Computed values

- Si2ON2 in Cmc21: GGA-PBE calculated bandgap 4.9 eV